formula & case & method & remark & Bader effective charge of the reacting O atom at the reaction's saddle point [e] & Bader effective charge of the reacting Si atom at the reaction's saddle point [e] & Bader effective charge of the reacting F atom at the reaction's saddle point [e] & Bader effective charge of the reacting H atom at the reaction's saddle point [e] \\
\hline
α-quartz SiO2(0001) with 9.7 geminal silanols per nm² & etch step (*O)2SiCl2 + HF(g) → (*O)SiCl2F + *OH (HF breaking the Si-O back bond), 1.44 nm² cell & r2SCAN+rVV10 & charges from the smooth valence density & -1.56 & 3.10 & -0.81 & 0.69 \\